a-Al$_2$O$_3$ slab with 7.2 surface OH per nm², reaction O-H* + Si3H8 → O-SiH(SiH3)2* + H2, 1.11 nm² supercell; r²SCAN+rVV10 (remark: one patch of a glass that a learned potential made; other bonds change too; the slab has a lower form); d_Si-O (new bond, product state): 1.67 angstrom
a-HfO$_2$ slab with 6.7 surface OH per nm², reaction SiMe3(NEt2) → SiMe3* + NEt2* (SiMe3(NEt2) = (diethylamino)trimethylsilane), 1.19 nm² supercell; r²SCAN+rVV10 (remark: a product has no bond to the surface, and might desorb; one patch of a glass that a learned potential made); d_Si-O (new bond, product state): 1.65 angstrom; d_N-Hf (new bond, product state): 2.18 angstrom
amorphous Si$_2$N$_2$O surface terminated with 1.7 NH$_2$, 3.4 OH and 3.4 NH groups per nm², reaction O-H* + Si2H6 → O-SiH3* + SiH4, 1.18 nm² supercell; r²SCAN+rVV10 (remark: its edge-sharing tetrahedra may be unusually reactive; one patch of a glass that a learned potential made; the slab has a lower form); d_Si-O (new bond, product state): 1.63 angstrom
amorphous SiO2 with 4.1 OH per nm², reaction O-H* + Si(OMe)4 → O-Si(OMe)3* + MeOH (first ligand exchange), 1.45 nm² cell; r²SCAN+rVV10 (remark: one patch of a glass that a learned potential made); r(Si-O), bond formed, in the product geometry: 1.64 angstrom; r(H-O), bond formed, in the product geometry: 0.96 angstrom